Computed values

Formula & Space group & Theory & Mean Bader charge (Ti) [e] & Mean Bader charge (Ta) [e] & Mean Bader charge (Bi) [e] \\
\hline
Ti2TaBi & P4/mmm & r2SCAN meta-GGA & 0.88 & -0.64 & -1.13 \\